DFT results

Calculations on Li3SmI6 in C2/m with r2SCAN+rVV10 (remark: 4f moments left out) yield a net magnetic moment of 0.00 μB/atom.